DFT results

rev-vdW-DF2 predicts that 2H-tungsten ditelluride in P63/mmc, no. 194 (at a pressure of 4 GPa) has a mean electron effective mass of 0.36 m_e.

rVV10 predicts that C2Cl4N3As in Cmcm, no. 63 has a mean electron effective mass of 1.48 m_e.

DFT-PBEsol predicts that ordered NaZnAs0.5P0.5 in P-4m2, no. 115 (remark: doubtful: the gap is so narrow that the bands may be inverted) has a mean electron effective mass of 0.02 m_e.

DFT-PBEsol predicts that double perovskite strontium yttrium tantalate (at a pressure of 8 GPa) has a mean electron effective mass of 0.74 m_e.

r2SCAN+D3(BJ) gives AsH4Br in P4/nmm a mean electron effective mass of 0.61 m_e.

BLYP+D3(BJ) predicts that CdZnTe2 in Pna21 has a mean electron effective mass of 0.07 m_e.

In experiments on unstrained SiC (α, wurtzite, P63mc), the electron mass is 0.6 m_e. DFT-PBEsol predicts that SiC (silicon carbide) in P3m1, no. 156 (+1% [1-100] uniaxial strain) has a mean electron effective mass of 0.35 m_e.

r2SCAN+D3(BJ)-ATM gives C6H4Br2O2Se in Pc, no. 7 (at a pressure of 0.5 GPa) (remark: doubtful) a mean electron effective mass of 1.06 m_e.

vdW-DF-C09 gives CdTiO3 (cadmium titanate) in I4/mcm, no. 140 a mean electron effective mass of 0.32 m_e.

DFT-HSE06 predicts that CuVF6 in R-3, no. 148 has a mean electron effective mass of 2.28 m_e.

revTPSS gives ZrSnPtS6 in P3m1, no. 156 (+1% equibiaxial strain in (0001)) a mean electron effective mass of 0.60 m_e.

DFT-r2SCAN predicts that LaLiCdAs2 in P3m1, no. 156 (biaxially strained by +1.5% in the (0001) plane, cell otherwise fixed) (remark: doubtful) has a mean electron effective mass of 0.23 m_e.